According to r²SCAN, TiVWCo9 in R3m (-1.2% biaxial strain in the (11-20) plane) has a V/N of 11 Å³/atom.

According to HSE06, ordered ZrSe1.2Te0.8 in P-3m1, no. 164 has a calculated electronic band gap of 0.0 eV.

According to r²SCAN, Co3Nb3GeSi2 in P-6, no. 174 has a V/N of 14 Å³/atom.

According to PBEsol, wurtzite ZnSe (uniaxial strain ε = -1.5% along [1-100]) has a hole effective mass (harmonic mean over directions) of 0.267 mₑ, a ΔE vs. the undeformed cell of 1.222 meV/atom and an applied uniaxial stress (σ > 0 for tension) of -1.157 GPa. Experiment gives unstrained ZnSe (F-43m) a hole mass of 0.6 m_e (density-of-states).

At the r²SCAN level, indium gallium aluminum arsenide (In4Ga3AlAs8) in P-4m2, no. 115 shows a formation enthalpy of -0.4 eV per atom.

At the GLLB-SC level, ilmenite-type NbLiO3 in R-3, no. 148 (uniaxial strain ε = +2.25% along [1-100]) (remark: doubtful) shows a hole effective mass (harmonic mean over directions) of 2.263 mₑ.

At the PBEsol level, intermetallic V2Al5Fe in Cmmm, no. 65 shows a net magnetization of 0.5 μB per atom.

According to HSE06, cesium magnesium aluminum phosphide (CsMgAlP2) in C2/m, no. 12 (in the unit cell of CsCdAlP2) has a calculated electronic band gap of 2.3 eV.

At the SevenNet-l3i5 (machine-learned potential) level, AlTi3N2 MAX phase shows a minimum optical phonon frequency ω_min at the Γ point (imaginary modes negative) of 61.45 1/cm.

At the r²SCAN+D3(BJ) level, intermetallic Pd6Cd in R-3, no. 148 shows a mean density of states in a window of roughly ±0.2 eV centred on E_F of 0.962 states/eV per atom.

At the rVV10 level, C24H12F6 in P-1 shows a formation enthalpy of -0.3 eV per atom.

According to HSE06+D3(BJ), W3SSe5 in Cm, no. 8 has a calculated electronic band gap of 1.5 eV.

According to HSE06, α-MoNiO4 ((100) plane strained biaxially by +2.4%, remaining dimensions unchanged) (remark: doubtful) has an electron effective mass m* of 1.57 mₑ.

At the LDA level, C4H6N2Se4 in P-1 (at 1 GPa) shows a calculated minimum direct band gap of 0.921 eV.

According to PBEsol+DMFT, titanium chromium nitride (Ti2CrN3) in I4/mmm, no. 139 ((001) plane strained biaxially by -2.25%, remaining dimensions unchanged) has a calculated electronic band gap of 0.0 eV.

According to v2-sregTM, intermetallic WMo2Co2 in I4mm, no. 107 has a net magnetization of 0.4 μB per atom.